Calculated properties

Calculations on Ga2AlAs3 in I-4m2 (at 1 GPa) with r²SCAN yield a lowest optical-branch frequency at the BZ center (negative for an imaginary mode) of 73.31 1/cm, a mean phonon thermal conductivity κ_ph at a temperature of 300 K of 37.59 W/m·K, a lattice thermal conductivity perpendicular to the c axis at 300 K of 40.83 W/m·K and a κ_l,avg (300 K, no isotope scattering) of 38.25 W/m·K.